PBEsol (partly with r2SCAN force constants) + T-matrix and Boltzmann transport predicts that As incorporated on the B sublattice in zinc-blende BP (space group F-43m) (defect charge +1, spin moment 1 μ<sub>B</sub>, 1×10²⁰ defects per cm³, phonon-electron scattering not included) (remark: the same calculation in r2SCAN missed its lab check on dopants that give free carriers; leaves out scattering by the defect's spin or reorientation; from a small supercell, whose images affect the defect strongly) has a mean phonon-defect scattering rate from the mass change alone (1.5 THz) of 0.18 ns⁻¹, a mean phonon-defect scattering rate from the mass change alone (2 THz) of 0.66 ns⁻¹, a mean phonon-defect scattering rate from the mass change alone (3 THz) of 5.1 ns⁻¹, a mean phonon-defect scattering rate from the mass change alone (4 THz) of 35 ns⁻¹, a mean phonon-defect scattering rate from the mass change alone (6 THz) of 180 ns⁻¹ and a mean phonon-defect scattering rate from the mass change alone (8 THz) of 74 ns⁻¹.
ωB97X-D3(BJ) predicts that the transition state of the gas-phase silylation MoCp(CO)2(NO) + SiH4 → Mo(SiH3)(CO)2(NO) + CpH (singlet reaction channel) has a Mo-C distance (breaking bond) of 2.26 Å, a Mo-C Mayer bond order (breaking bond) of 1.72, a H-Si distance (breaking bond) of 2.69 Å, a H-Si Mayer bond order (breaking bond) of 0.00, a Mo-Si distance (forming bond) of 2.53 Å and a Mo-Si Mayer bond order (forming bond) of 0.86.
DFT-r2SCAN predicts that Ru incorporated on the Ti sublattice in rhombohedral lead zirconium titanium oxide Pb<sub>2</sub>ZrTiO<sub>6</sub> (space group R3m) has a Bader charge of the Ru atom (defect charge -2) of 1.28 e.
PBE0-D3(BJ)//ωB97X-D3(BJ) gives the gas-phase dissociative electron attachment e⁻ + InMe(SiH3) → InMe⁻ + SiH3 (remark: not checked against measurements) a thermochemical threshold energy at 0 K of 0.93 eV.
DFT-r2SCAN gives 1/6[11-2](111) slip in cubic AsB (space group F-43m) (glide-type plane, not shuffle) a slip vector length of 1.953 Å.
r2SCAN+rVV10//rev-vdW-DF2 predicts that CH<sub>3</sub>CH(a) → CH<sub>3</sub>C(a) + H(a) on the Cu(111) facet (remark: the same calculation in rev-vdW-DF2 missed its lab check) has an activation barrier from the adsorbed reactant of 0.74 eV.
r2SCAN+rVV10 predicts that perovskite (SrTiO<sub>3</sub>)_8 containing 4 substitutional Ba at Sr positions (one quasi-random cell, (001) film at +2% biaxial strain, space group Ama2) (remark: not checked against measurements; for one orientation of the dopants) has a share of O in the valence band edge of 0.99, a share of Ti in the conduction band edge of 0.92 and a share of O in the conduction band edge of 0.07.
optB88-vdW//rev-vdW-DF2 predicts that MoHO<sub>2</sub>F(a) → MoO<sub>2</sub>F(a) + H(a) on the Mo(110) facet (remark: the same calculation in rev-vdW-DF2 missed its lab check) has an activation barrier from the adsorbed reactant of 0.18 eV.
DFT-r2SCAN gives dissolved Mo in NbC (space group Fm-3m) (rich limits set by the pure elements or spontaneous vacancies, ignoring other compounds) (remark: not checked against measurements; this route is in doubt) an equilibrium activation energy of diffusion as an interstitial, from its most stable site (Nb-rich) of 9.39 eV and an equilibrium activation energy of diffusion as an interstitial, from its most stable site (C-rich) of 9.45 eV.
RPBE predicts that the Cu(110)/Rh(110) interface between fcc Cu and fcc Rh (bottom layer named first, 9:8 surface-cell coincidence, residual strain ≤ 0.1%, close-packed rows at 19° to those of the preceding crystal) (remark: the same calculation in r2SCAN missed its lab check; an idealized interface) has a work of adhesion (between the lower Cu and the upper Rh) of 2.41 J/m².
rev-vdW-DF2//r2SCAN+rVV10 gives the etch step (*N)3Si(NH2) + HF(g) + NH3(g) → (*N)3SiF + NH3(g) + NH3(g) (HF replacing NH2, with NH3 as the proton's relay) on amorphous Si3N4 with 4.3 NH2 and 4.3 NH per nm² (at the Si that starts bonded to N at 1.72, N at 1.75, N at 1.77 and N at 1.77 Å, whose 1.72 Å bond breaks, 1.16 nm² cell) (remark: r2SCAN+rVV10 missed its lab check on barriers; a lower adsorbed state, with the proton already passed, may exist; a proton is already shared or passed in the adsorbed state; its edge-sharing tetrahedra may be unusually reactive; one patch of a glass that a learned potential made; one site of one small amorphous model; the surface is metastable, as it has a lower form) an activation barrier (from the adsorbed state) of 1.20 eV.
PBEsol (partly with r2SCAN force constants) + T-matrix and Boltzmann transport predicts that the In vacancy in indium arsenide InAs (q = -3, without phonon-carrier scattering) (remark: the same calculation in r2SCAN missed its lab check on dopants that give free carriers; the defect's scattering is probably a little low; from a small supercell, whose images affect the defect strongly; the host's gap nearly or wholly closes in this functional; a lower structure may have been missed; this charge state may not be the stable one) has a lattice thermal conductivity at 300 K (1e17 defects/cm³) of 20.7 W/(m K), a lattice thermal conductivity at 300 K (1e18 defects/cm³) of 19.8 W/(m K), a lattice thermal conductivity at 300 K (1e19 defects/cm³) of 15.1 W/(m K), a lattice thermal conductivity at 300 K (1e20 defects/cm³) of 7.19 W/(m K) and a lattice thermal conductivity at 300 K (1e21 defects/cm³) of 2.69 W/(m K).